DFT results

## Mo₂WTiSe₄Te₄ (Cm)
PET-OMAD-S (machine-learned potential) results
remark: doubtful: it includes the strain energy of another functional's geometry
formation energy referenced to the C2/m phases of WMoSe₂Te₂ and TiMoSe₂Te₂: -0.802 meV/atom